Calculated properties

formula & space group & method & C_abs/V of a small sphere in water (400–700 nm) [μm²/μm³] & C_abs/V of a small sphere in water (700–1350 nm) [μm²/μm³] \\
\hline
InNb14Ta & P4/mmm, no. 123 & r2SCAN meta-GGA & 14 & 3.2 \\
LaNiRh & Imma, no. 74 & r2SCAN meta-GGA & 12 & 3.6 \\
Co4PdZr & F-43m, no. 216 & r2SCAN meta-GGA & 13 & 3.4 \\
Ga4GeRh5 & P4/mmm, no. 123 & r2SCAN meta-GGA & 16 & 6.8 \\
MoRu6Al5 & Immm & r2SCAN meta-GGA & 9.4 & 6.5 \\
Ca3NiAl3Si2 & P-62m & r2SCAN meta-GGA & 15 & 4.6 \\
AgFe3N & Pm-3m, no. 221 & r2SCAN meta-GGA & 15 & 6.1 \\
Ca2GaGe3Pd4 & P-4m2, no. 115 & r2SCAN meta-GGA & 37 & 4.4 \\